First-principles data

Calculations on orthorhombic iridium copper fluoride (IrCuF8) in Imm2 (-1.5% [100] uniaxial strain) with PET-OMat-S+D3(BJ) (machine-learned potential) yield a V/N of 13.4 Å3/atom.
Calculations on monoclinic ordered RuGe0.5Si0.5 in P21 (ε_biax = +1% in the (001) plane) with PBEsol yield a unit cell dimension a of 4.802 Å, a lattice constant b of 4.809 Å, a c lattice constant of 4.717 Å, a ρ of 9.236 g/cm^3, a mean nearest-neighbour distance of 2.414 Å and a shortest center-to-vertex distance in the Ge coordination polyhedron of 2.434 Å.
With PBEsol, we obtain for Cs2SnCl3I3 in R3m an electron effective mass m* of 0.28 m_0.
Calculations on monoclinic Au-In compound AuIn4 in C2/m with PBEsol yield a shortest center-to-vertex distance in the Au coordination polyhedron of 2.802 Å and a maximum first-shell Au–neighbour separation r_max of 2.805 Å.
Calculations on InFe3O6 in R3 (-1% biaxial strain in the (0001) plane) with PBEsol yield a maximum local spin moment of 3.730 μB, a strain energy of 2.461 meV/atom and a ⟨σ∥⟩ (tension positive) of -3.379 GPa.
Calculations on trigonal tin hafnium oxide (SnHf3O8) in P3m1 with HSE06@PBE yield a calculated bandgap of 5.63 eV.
Experimentally, Sn (Fd-3m) has a = 6.489 Å (α, diamond, below 13 C) and a density of 5.765 g/cm³ (diamond, 293 K). Calculations on α-Sn in Fd-3m with PBEsol yield a unit cell dimension a of 6.537 Å, a ρ of 5.646 g/cm^3 and a mean nearest-neighbour distance of 2.831 Å.
With PBEsol, we obtain for rhombohedral bismuth ruthenium oxide (BiRuO3) in R3c (remark: doubtful: it includes the strain energy of another functional's geometry) an E_form of -0.98 eV/atom.